First-principles data

an O vacancy with added H near the interface of amorphous Al2O3 on amorphous InGaZnO4, 6.6 Å into the amorphous InGaZnO4 from interface 2 / DFT (r2SCAN) (remark: one site in one model; one charge is only metastable; the glass itself may hold the carrier; the passivant doesn't stay bonded at the defect; includes a wider rearrangement of the stack; the same calculation in HSE06 missed its lab check) / +3/+1 CTL referenced to the VBM of amorphous InGaZnO₄ 1.72 eV
substitutional C on the O site plus added F near the a-SiO₂/a-InGaZnO₄ heterointerface (interface model 2), in the amorphous InGaZnO₄, 2.0 Å away from interface 1 / HISS (remark: one site in one model; a metastable level in HSE06; includes a wider rearrangement of the stack; the same calculation in HSE06 missed its lab check) / +2/+1 CTL referenced to the VBM of amorphous InGaZnO₄ 2.53 eV
W_Ga point defect close to the interface of amorphous HfO₂ on amorphous InGaZnO₄, in the amorphous InGaZnO₄, 2.8 Å away from interface 1 / TASK (remark: one site in one model; the glass itself may hold the carrier; the same calculation in HSE06 missed its lab check) / +3/+1 CTL referenced to the VBM of amorphous InGaZnO₄ 2.13 eV